Computed values

At the TPSS level, PtZn3 (space group P4/mmm) shows a volume of 14.2 Å^3/atom. According to r²SCAN, CaInGe (space group C2/m) has a volume of 24.5 Å^3/atom. At the r²SCAN level, orthorhombic ZnGeN2 (space group Pna21) (ε_biax = +0.75% in the (001) plane) shows a low-frequency dielectric constant of 10.2. According to r²SCAN, NbMo2 (space group Cmcm) has a wavenumber of the lowest-lying optical phonon at the Brillouin zone centre (negative if imaginary) of 139.9 cm⁻¹. At the GGA-PBEsol level, Hf2Ni2AlSb (space group I-42d) shows a bulk elastic modulus of 141 GPa. At the GGA-PBEsol level, CaPbHf2O6 (space group Imm2) shows a reciprocal of the direction-averaged inverse hole effective mass of 1.728 m0. According to MACE-MPA-0 (machine-learned potential), PdNiCuGa (space group I-4m2) has a formation energy from the elements of -0.34 eV per atom. At the HSE06 level, In4SnO8 (space group C2/m) (-2.4% uniaxial strain along [001]) shows a computed E_gap of 2.74 eV. At the HSE06 level, MgZr2Rh (space group P4mm) (remark: without LO-TO splitting) shows a highest phonon wavenumber at q = 0 (without LO–TO splitting) of 285 cm⁻¹. At the HSE12s level, MgYFe4 (space group F-43m) shows a computed E_gap of 0.00 eV. According to HSE06, W3Mn (space group Cmmm) (remark: doubtful) has a volume of 15.7 Å^3/atom. At the r²SCAN level, Ba4O3F (space group Pm-3m) shows a formation energy from the elements of -2.77 eV per atom.